DFT results

Sr2LiAuIn4 (Amm2) was studied in LDA (remark: doubtful: it includes the strain energy of another functional's geometry), where its formation energy equals -0.49 eV/atom. Within PET-OMat-S (machine-learned potential), MnAgIn2Te4 (I-42m) is found to have a formation energy of -0.24 eV/atom. Ba3ScO (Pm-3m) was studied in r2SCAN, where its formation energy equals -0.84 eV/atom. Within BLYP, Mg4AlSe5 (I4/mmm) (remark: doubtful: it includes the strain energy of another functional's geometry) is found to have a formation energy of -1.20 eV/atom. Within SevenNet-l3i5 (machine-learned potential), LiAgSnN2 (P-4m2) is found to have a formation energy of 0.28 eV/atom. Within vdW-DF-cx, Hg2Zn5Se7 (I-4m2) is found to have a formation energy of -0.50 eV/atom. Cr2Ni2AgAu3 (Fmmm) was studied in r2SCAN, where its formation energy equals 0.08 eV/atom. ordered InP0.4As0.2Sb0.4 (I-4m2) was studied in r2SCAN, where its formation energy equals -0.28 eV/atom. TiSn4S8Se2 (C2/m) was studied in PET-OMat-S+D3(BJ) (machine-learned potential), where its formation energy equals -0.64 eV/atom. Within PBEsol, Zn6S5Se (R3m) is found to have a formation energy of -0.79 eV/atom. Within r2SCAN, ordered LaAl0.75Ga0.25 (C2/m) is found to have a formation energy of -0.50 eV/atom. Within SevenNet-0 (machine-learned potential), Li3AgF6 (R3) is found to have a formation energy of -2.12 eV/atom. Within OFR2, AuTl (Pnma) is found to have a formation energy of -0.04 eV/atom. Within BEEF-vdW, Co2NiCu (P21/m) (remark: doubtful: it includes the strain energy of another functional's geometry) is found to have a formation energy of 0.11 eV/atom. Within r2SCAN, ordered HgS0.5Se0.5 (I41/amd) (remark: doubtful) is found to have a formation energy of -0.06 eV/atom. Sc4Pd3In (R-3m) was studied in HSE06, where its formation energy equals -0.92 eV/atom.